Calculated properties

Task: estimate the HSE06 result for the Zn–vacancy complex (Zn_Al–V_O) in corundum (Al2O3) (charge +2, spin 1/2, about C1 symmetry, nucleus: O with 4 Al at 1.87 to 1.96 Å, 3.77 Å from the atom with the most spin).
Answer: integrated p spin density inside the atomic PAW sphere 0.021 electrons

Q: What does HSE06 on r2SCAN geometries give for interstitial Ni in amorphous WO3 (lowest-energy site per supercell, averaged over supercells) (remark: not checked against measurements; a learned potential made the glass; charge or spin leaves the guest in some cells; this method may prefer other sites)?
A: The transition level ε(+3/+2) measured from the VBM is 0.75 eV.

Q: What does HSE06 give for the In–vacancy pair (In_Ge–V_Ge) in diamond-cubic Ge (most stable configuration of each charge state)?
A: The lowest principal value of the force dipole tensor at defect charge q = -2, Fermi level at the top of the valence band (positive when it dilates the crystal) is -18.5 eV, the second-largest principal value of the elastic dipole tensor Pij at q = -2 with the Fermi level at the valence band edge (positive sign for expansion) is -3.1 eV and the most positive principal value of the elastic dipole tensor for charge state -2, Fermi level pinned at the VBM (positive for an expansive defect) is 2.1 eV.

Task: estimate the HSE06 on r2SCAN geometries result for a Ga atom (bonded to 4 O; 2.88 Å from the defect) at interstitial H (charge -1; as H on metal; nearest metals Ga at 1.6 Å, Ga at 2.5 Å, Ga at 2.9 Å, Ga at 3.0 Å and Ga at 3.2 Å) in a-Ga-Zn-O (cation ratio Ga:Zn = 2:1) (remark: such values missed their lab check; a learned potential made the glass; usually not the lowest form at this charge).
Answer: ⁷¹Ga C_Q 13.5 MHz

Q: What does r2SCAN+rVV10 on rev-vdW-DF2 geometries give for an ordered monolayer of the phosphonic acid C11H26NO3P (R-PO(OH)2 → RPO3H* + H*, R = 11-aminoundecyl, H* on a surface anion) on pristine (101) face of TiO2 in the anatase structure (packing density 2.58 molecules/nm², 1 per supercell) (remark: not checked against measurements)?
A: The monolayer formation energy per molecule from the uncoated substrate and the vapor (negative values favorable) is -3.44 eV.

Q: What does r2SCAN+rVV10//rev-vdW-DF2 give for the surface dissociation step CH3CCH* + * → CH3CC* + H* on Co/Si-terminated CoSi2(110) (remark: the same calculation in rev-vdW-DF2 missed its lab check)?
A: The ETS − EIS, with the adsorbed reactant as initial state is 1.82 eV and the transition-state energy relative to the gas-phase reactant is -1.05 eV.

Q: What does LAK on r2SCAN geometries give for an O atom (bonded to 2 In and 1 Ga; 3.70 Å from the defect) at an O vacancy (charge +2; the missing O was bonded to 3 In; nearest metals In at 2.2 Å, In at 2.3 Å, In at 2.4 Å, Ga at 3.6 Å and Ga at 3.8 Å) in a-In-Ga-O (cation ratio In:Ga = 3:1) (remark: such values missed their lab check; a learned potential made the glass; includes a lasting rearrangement of the glass)?
A: The ¹⁷O quadrupolar coupling constant C_Q is 3.90 MHz.

Task: estimate the r2SCAN+rVV10 result for a Co interstitial (Co_i) in gamma-InSe.
Answer: shortest Co–Se bond length, q = +2 2.36 angstrom and shortest Co–Se bond length, q = +1 2.56 angstrom

Task: estimate the rev-vdW-DF2 result for N2H4* on PF3-precovered Ru(0001), 2.9 PF3 nm⁻² (lateral cell area: 1.02 nm²) (remark: this method missed its lab check on clean surfaces).
Answer: adsorption energy (negative values indicate binding) -2.03 eV and ΔΔE_ads vs. clean surface (positive = weaker binding) -0.30 eV

Q: What does ωB97X-D3(BJ) give for the gas-phase abstraction step [Ir(EtCp)(CO)2] + NH2 → [Ir(cyclo[C(CHCH3)CHCHCHCH])(CO)2] + NH3?
A: The Hirshfeld partial charge on the Ir atom of the first product is 0.05 e, the interatomic distance R(N-H) of the newly created bond in the second product is 1.01 angstrom, the Mayer bond order between the newly bonded N and H atoms in the second product is 1.00 and the partial atomic charge of nitrogen in the second product (Hirshfeld method) is -0.33 e.

Q: What does r2SCAN give for a Hf atom (bonded to 2 N at 2.01 to 2.15 Å and 4 O at 2.08 to 2.25 Å; bonded to the added N; 2.2 Å into the amorphous HfO2 from the electrode's outer plane) at N on O's site (2.4 Å into the amorphous HfO2 from the electrode's outer plane) in a stack of amorphous HfO2 layer between (001)-oriented TiN electrodes (remark: one small model of the interface; the stack has a lower, rebuilt form; includes a wider rearrangement of the stack)?
A: The net atomic charge of Hf from Bader analysis of the ground state is 2.48 e and the number of electrons gained by the core-ionized atom in bands within ~1 eV of EF is 0.41.

Task: estimate the r2SCAN result for Ge on Al's site next to Sc on Al's site in wurtzite AlN (P63mc) (charge -1).
Answer: atoms-in-molecules (AIM) charge of one nitrogen atom 3.4 Å from the defect's center -2.29 e, q_Bader(Al) averaged over 2 atoms 3.4 Å from the defect center 2.41 e, atoms-in-molecules (AIM) charge of one aluminum atom 3.7 Å from the defect's center 2.44 e, q_Bader(N) averaged over 2 atoms 4.2 Å from the defect center -2.40 e and atoms-in-molecules (AIM) charge of one nitrogen atom 5.7 Å from the defect's center -2.40 e

Q: What does r2SCAN+rVV10 give for one Ga atom on a free-standing graphene membrane with a H-terminated nanopore made by removing one six-membered ring, with 6 rim atoms bearing one H each (at the saddle point for penetration through the sheet)?
A: The nearest-neighbor Ga–H distance is 2.04 angstrom.

Task: estimate the HSE06+D3(BJ)//r2SCAN+rVV10 result for a single Zn adatom on diamond(111) with one H on each top C atom (remark: the same calculation in r2SCAN+rVV10 missed its lab check on metal adatoms).
Answer: ΔE_ads from the free atom (negative = exothermic) -0.229 eV

Task: estimate the r2SCAN+rVV10 result for antipolar Pbca ZrO2 with a cation-site Ca fraction of 3.12% and O-site vacancy fractions of 1.56% compensating plus 3.12% uncompensated (σ = 0, single SQS configuration, Zr31CaO61).
Answer: effective coordination number around Ca 6.0, average bond distance of Ca to its bonded neighbors 2.304 angstrom, effective coordination number around Zr 6.5, average bond distance of Zr to its bonded neighbors 2.143 angstrom, effective coordination number around O 3.4 and average bond distance of O to its bonded neighbors 2.144 angstrom

Q: What does r2SCAN+rVV10 with HSE06 band edges give for a Cu atom occupying a Hf lattice site (Cu_Hf) in 1T-HfS2 (P-3m1) (dopant-favourable growth limit, (Δμ_Cu, Δμ_Hf) = (-0.41, -5.1) eV with respect to the elements) (remark: a lower state may be missing; not checked against measurements)?
A: The E_f(q = -2, EF = E_VBM) is 3.67 eV and the E_f(q = -3, EF = E_VBM) is 5.15 eV.

Task: estimate the r2SCAN with semicore states result for a Zn atom (bonded to 4 O at 1.88 to 2.11 Å) in amorphous In-Zn oxide (In:Zn = 1:5) (defect-free, quenched sample 3) (remark: such values missed their lab check; a learned potential made the glass).
Answer: ⁶⁷Zn NMR quadrupolar coupling parameter C_Q -25.6 MHz

Q: What does PBEsol on r2SCAN+rVV10 geometries give for a shorted capacitor of wurtzite Al0.67Sc0.33N (0001) on Mo(110) and under Ti-ended TiN(111) (8 cation planes thick, ordered alloy with zigzag chains of the rarer cation, bcc Mo and rock-salt TiN strained to fit the film, abrupt single-domain model, polarized toward the top interface) (remark: not checked against measurements; the top electrode is strained by up to 5.6%)?
A: The electric field in the film perpendicular to the interfaces (positive in the polarisation direction) is 3.6 MV/cm.

Q: What does RPBE give for Mn at the coincidence heterointerface of Ir(111) on Si-terminated 3C-SiC(111) (one impurity atom per 0.77 nm², near-coincidence match of 4:3 surface cells, in-plane rotation 30°, misfit accommodated by straining SiC 1.9% and 1.9%) (remark: the same calculation in r2SCAN missed its lab check; an idealized interface, with no sites tried inside the SiC; the conductor would break within itself first; includes a transfer of charge that parted faces wouldn't have)?
A: The change in ideal work of separation per segregant atom, Rice-Wang thermodynamic model, segregant on the SiC fracture surface (negative if embrittling) is 0.87 eV.

Q: What does PBEsol give for the band of the Si-O stretch of OH bonded to Hf and Si (one mode per cell) at the reacting site after the step O-HfBr3* + NH3 → O-HfBr2(NH2)* + HBr (earlier: HfBr4 binds at O-H and loses Br as HBr) on OH-terminated α-cristobalite SiO2(101) with 4.9 single Si-OH groups per nm² (A_cell = 1.6 nm²) (remark: not checked against measurements; another conformer than in r2SCAN+rVV10; the product may have lower forms)?
A: The infrared intensity per cell for polarization perpendicular to the surface is 58 km/mol.

Task: estimate the ωB97M-V/SMD//B3LYP-D4 with 12 explicit outer waters and a learned potential's vibrations result for the aqueous conversion of [TiO(C2H4O2)(OH)2]²⁻ (square pyramidal, singlet, ligand bound by 2 alcohol O) to [Ti(C2H4O2)(OH)4]²⁻ (octahedral, singlet, ligand bound by 2 alcohol O) (balanced by liquid water; ligand, in any protonation state: ethylene glycol) (remark: not checked against measurements; unsure by about 10 kJ/mol).
Answer: Gibbs energy change under standard-state conditions at 25 °C 7.0 kJ mol⁻¹

Task: estimate the CCSD(T)//ωB97X-D3(BJ) result for the gas-phase dissociative electron attachment e⁻ + Ta(vinyl)F4 → Ta(vinyl)F3⁻ + F (remark: not checked against measurements).
Answer: 0 K thermochemical threshold energy 4.73 eV

Task: estimate the PBEsol ΔSCF on r2SCAN+rVV10 geometries result for a Hf atom (bonded to 4 N, and to O of the surface) of intact adsorbed Hf(NEtMe)4 on hydroxylated m-HfO2(-111) surface with terminal OH, bridging OH and H2O coverages of 2.3, 2.3 and 2.3 nm⁻² (θ = 0.76 nm⁻²) (remark: its lab check passed, but had no case like this; at best metastable, as a reacted form is lower; a bond of the surface opens; less sure for a transition metal in a compound).
Answer: Hf 4f7/2 CLS relative to the substrate component -0.66 eV

Q: What does r2SCAN+rVV10 give for one Kr atom in glassy Al3O3N (guest stationary in the most stable position of one cell, its centre 1.56 Å from the nearest atom of the empty glass, nearest guest–host pair Kr–O at 2.78 Å) (remark: a learned potential made the glass; bonds of the glass change)?
A: The rigid-host harmonic ω_max of the guest is 170 1/cm, the guest harm. vib. freq. (2nd highest, glass fixed) is 150 1/cm and the 3rd highest harmonic frequency of the guest (host atoms fixed) is 130 1/cm.

Task: estimate the r2SCAN result for Ca on Zr's site next to Hf on Zr's site in monoclinic ZrO2 (P21/c) (charge -2, atom: Ca with 7 O at 2.21 to 2.41 Å, part of the defect).
Answer: ground-state q_Bader(Ca) 1.56 e

Task: estimate the optB86b-vdW on r2SCAN geometries result for Os impurity in Ta2N (P-31m) (Δμi ≤ 0 and vacancy E_f ≥ 0 as the only bounds on the rich limits, no limits from other compounds) (remark: the same calculation in r2SCAN missed its lab check).
Answer: equilibrium activation energy for diffusion by the Ta vacancy mechanism, relative to its most stable site (Ta-rich limit) 5.41 eV and N-rich equilibrium activation enthalpy of diffusion via V_Ta, with its most stable site as the zero of energy 3.86 eV

Task: estimate the TASK result for interstitial O near SiO2 on the (0001)/(000-1) faces of 4H-SiC, model 3 (5.6 Å into 4H-SiC from interface 1, Si face (0001) of 4H-SiC against SiO2, bonded to 1 C + 2 Si at charge +2 and to 4 Si at charge -2) (remark: one site in one model; its depth differs with its charge; the same calculation in HSE06 missed its lab check).
Answer: position of the +1/0 charge transition level relative to the valence-band maximum of 4H-SiC 0.08 eV and position of the 0/-2 charge transition level relative to the valence-band maximum of 4H-SiC 2.21 eV

Q: What does r2SCAN+rVV10//rev-vdW-DF2 give for the reaction Mo(CH2CHCH2)Cp(CO)2* + H* → MoCp(CO)2* + CH3CHCH2* on Mo(321) (remark: the same calculation in rev-vdW-DF2 missed its lab check; an adsorbate's ring lies on the surface, and has nearly left its metal; the saddle is only one stage's, and another may be higher; the barrier may be far too high, as the path may not begin at the reactant's lowest pose; DFT didn't follow the whole path)?
A: The transition-state energy relative to the separately adsorbed reactants is 1.56 eV.

Task: estimate the PBEsol result for the Ruddlesden-Popper phase Sr5Ti4O13 with 2 Pb substituted for Sr in a cell of 2 formula units (lowest-energy arrangement among those sampled, no residual stress, space group P-1, a ≤ b on the ideal Ruddlesden-Popper lattice) (remark: the same calculation in PBEsol on the r2SCAN+rVV10 structure missed its lab check).
Answer: electronic contribution to the permittivity along a 6.35, ion-clamped dielectric constant along b 6.16 and high-frequency dielectric constant along c 6.19

Q: What does PBEsol with a finer k-mesh on r2SCAN+rVV10 geometries give for a shorted capacitor of polar (Pca21) Hf0.5Zr0.5O2 (111) between Ru(0001) electrodes (6 cation planes thick, ordered alloy, hcp Ru strained to fit the film, abrupt single-domain model, polarization counted from cubic fluorite, with Hf in place of all the outermost cations at its top interface) (remark: not checked against measurements)?
A: The energy difference between polarization states (up minus down) is -0.01 J/m².

Task: estimate the ωB97M-V/SMD//B3LYP-D4 result for HF2⁻ attack on SiH(OSiH3)2–OSiH3 (molecular model of HSQ) in water with cleavage of the Si–O bond (1 M etchant, 3 more waters treated explicitly, associative channel) (remark: this method missed its lab check; the change with temperature is unreliable).
Answer: Gibbs free energy of activation ΔG‡ at 80 °C for the greatest climb from the reactants or any previously reached minimum 63.0 kJ mol⁻¹ and per-bond log10 TST rate (rate in s⁻¹) for 1 M etchant at T = 80 °C 3.6

Task: estimate the DD-RSH-CAM result for interstitial Ar in Al7BN8 (Cm) (an ordered alloy).
Answer: shortest Ar–Al bond length, q = +4 2.39 angstrom, shortest Ar–B bond length, q = 0 1.88 angstrom, shortest Ar–B bond length, q = -1 1.98 angstrom and shortest Ar–B bond length, q = -2 2.02 angstrom